Computed values

[MS2] TaPtS2Se2 (space group P-3m1): density of electronic states g(E) within roughly 0.2 eV on either side of the Fermi level = 0.317 states/eV per atom